DFT results

* Cs2HfSe3 (space group Cmcm): r2SCAN+rVV10 hole mass (along c) 0.19 m_e, hole mass (along b) 3.5 m_e, hole mass (along a) 32 m_e
* tetragonal MgInAlO4 (space group P4122): r2SCAN hole mass (in the ab plane) 1.3 m_e, hole mass (along c) 22 m_e
* rhombohedral BiIn2CrO6 (space group R3): r2SCAN+U hole mass (in the ab plane) 8.2 m_e, hole mass (along c) 3.7 m_e
* Sr2YCu3O6 (space group P4/mmm): r2SCAN hole mass (in the ab plane) 0.44 m_e
* orthorhombic FrGd2F7 (space group Cmmm): r2SCAN hole mass (along a) 6.5 m_e
* monoclinic BiMgO(PO4) (space group P21/c): r2SCAN hole mass (along b) 2.1 m_e, hole mass (at 19° from a) 3.9 m_e, hole mass (at 19° from the normal to the ab plane) 7.0 m_e
* monoclinic CsCeSnSe3 (space group P21/m): r2SCAN+rVV10 hole mass (along b) 23 m_e
* K3ErTm2Se6 (space group C2/m): r2SCAN+rVV10 hole mass (along b) 0.50 m_e, hole mass (along a) 0.50 m_e, hole mass (normal to the ab plane) 3.1 m_e
* orthorhombic Ag3NbTe2S2 (space group Cmm2): r2SCAN+rVV10 hole mass (along a) 0.38 m_e, hole mass (along c) 0.67 m_e, hole mass (along b) 0.85 m_e
* tetragonal Pb(AsF6)2 (space group P-4m2): r2SCAN+rVV10 hole mass (in the ab plane) 1.6 m_e
* hexagonal perovskite Ba3TmRu2O9: r2SCAN hole mass (in the ab plane) 2.9 m_e
* TlPb2Ta3O10 (space group P4/mmm): r2SCAN hole mass (in the ab plane) 0.51 m_e, hole mass (along c) 3.5 m_e
* monoclinic Cs2K3H5 (space group C2/m): r2SCAN+rVV10 hole mass (at 10° from the normal to the ab plane) 1.0 m_e, hole mass (at 10° from a) 2.2 m_e, hole mass (along b) 4.2 m_e
* trigonal RbFeTeO6 (space group P312): r2SCAN+U hole mass (in the ab plane) 7.3 m_e, hole mass (along c) 29 m_e
* BaCoBr4 (space group I41/amd): r2SCAN+U+rVV10 hole mass (in the ab plane) 21 m_e, hole mass (along c) 6.6 m_e
* monoclinic CaSnGeO5 (space group C2/c): r2SCAN hole mass (at 8° from [10−1]) 2.1 m_e, hole mass (at 13° from [101]) 4.2 m_e, hole mass (along b) 11 m_e